Calculated properties

Within PET-MAD-S 1.6 (machine-learned potential), a neutral Ga antisite on the In site (site 2 of 2) in ordered In0.5Ga0.5As0.5Sb0.5 (Pm, #6) (32-atom host supercell, chemical potentials taken from the elemental phases) is found to have a defect formation energy of -0.10 eV.